DFT results

CaZn2As2 in P-3m1 (temperature: 300) was studied in Boltzmann equation in PBEsol, where its isotropic average of κ_ph at T = 300 K from the Peierls-Boltzmann equation at the PBEsol level equals 4.64 W m-1 K-1, its lowest directional κ_L at 300 K from the PBEsol phonon Boltzmann transport equation equals 3.19 W m-1 K-1, its ratio of κ_ph in the most conductive direction to that in the least conductive (300 K, Boltzmann equation, PBEsol) equals 1.68, its average phonon linewidth-to-frequency ratio at 300 K from the Boltzmann transport equation with PBEsol equals 2.20 % and its fraction of lattice thermal conductivity due to wave-like tunneling at 300 K from the Boltzmann transport equation with PBEsol equals 3.60 %.

Within Boltzmann equation in PBEsol, CaSn4Te5 in I4/m (temperature: 300) is found to have an isotropic average of κ_ph at T = 300 K from the Peierls-Boltzmann equation at the PBEsol level of 2.29 W m-1 K-1, a lowest directional κ_L at 300 K from the PBEsol phonon Boltzmann transport equation of 2.00 W m-1 K-1, a ratio of κ_ph in the most conductive direction to that in the least conductive (300 K, Boltzmann equation, PBEsol) of 1.44, an average phonon linewidth-to-frequency ratio at 300 K from the Boltzmann transport equation with PBEsol of 3.52 % and a fraction of lattice thermal conductivity due to wave-like tunneling at 300 K from the Boltzmann transport equation with PBEsol of 12.29 %.

Within Boltzmann equation in PBEsol, zircon-type TaBO4 (temperature: 300, grain: 1000) is found to have an isotropic average of κ_ph at T = 300 K from the Peierls-Boltzmann equation at the PBEsol level of 46.17 W m-1 K-1, a lowest directional κ_L at 300 K from the PBEsol phonon Boltzmann transport equation of 43.13 W m-1 K-1, a ratio of κ_ph in the most conductive direction to that in the least conductive (300 K, Boltzmann equation, PBEsol) of 1.21, an average phonon linewidth-to-frequency ratio at 300 K from the Boltzmann transport equation with PBEsol of 0.69 %, a fraction of lattice thermal conductivity due to wave-like tunneling at 300 K from the Boltzmann transport equation with PBEsol of 0.77 % and an average lattice thermal conductivity for a grain size of 1000 nm at 300 K (BTE, PBEsol) of 34.94 W m-1 K-1.

Within Boltzmann equation in PBEsol, MgZn2Sb3 in P21/c (temperature: 300) is found to have an isotropic average of κ_ph at T = 300 K from the Peierls-Boltzmann equation at the PBEsol level of 0.80 W m-1 K-1, a lowest directional κ_L at 300 K from the PBEsol phonon Boltzmann transport equation of 0.74 W m-1 K-1, a ratio of κ_ph in the most conductive direction to that in the least conductive (300 K, Boltzmann equation, PBEsol) of 1.19, an average phonon linewidth-to-frequency ratio at 300 K from the Boltzmann transport equation with PBEsol of 5.17 % and a fraction of lattice thermal conductivity due to wave-like tunneling at 300 K from the Boltzmann transport equation with PBEsol of 22.29 %.

Within Boltzmann equation in PBEsol, K5AlO4 in Pbca (temperature: 300) is found to have an isotropic average of κ_ph at T = 300 K from the Peierls-Boltzmann equation at the PBEsol level of 0.81 W m-1 K-1, a lowest directional κ_L at 300 K from the PBEsol phonon Boltzmann transport equation of 0.76 W m-1 K-1, a ratio of κ_ph in the most conductive direction to that in the least conductive (300 K, Boltzmann equation, PBEsol) of 1.15, an average phonon linewidth-to-frequency ratio at 300 K from the Boltzmann transport equation with PBEsol of 5.15 % and a fraction of lattice thermal conductivity due to wave-like tunneling at 300 K from the Boltzmann transport equation with PBEsol of 55.68 %.